DFT results

Task: estimate the r2SCAN+rVV10 result for platinum (111) surface, bare before adsorption, with 7.5 × 10¹⁴ O atoms/cm² adsorbed (A = 0.80 nm² per surface cell) (remark: a rebuilt layer, which a real surface needn't reach; from a provisional projection; r2SCAN+rVV10's magnetism here may be an artefact).
Answer: mean ICOHP of the intact Pt–Pt back bonds before modification, for surface Pt bonded to 1 O of the added atoms -1.08 eV and mean ICOHP of the intact Pt–Pt back bonds after modification, for surface Pt bonded to 1 added O -1.00 eV